r²SCAN+rVV10 predicts that a freestanding (-111)-oriented monoclinic Hf0.5Zr0.5O2 (P21/c) thin film with a thickness of 6 cation layers (alternate hafnium and zirconium planes, bare faces, 1 calcium in place of hafnium and 1 oxygen vacancy per 44 Å² cell, dopants in the first cation layer from the surface) (remark: this method missed its lab check) has a segregation energy per Ca atom from the film center, negative if favored of -2.195 eV per Ca.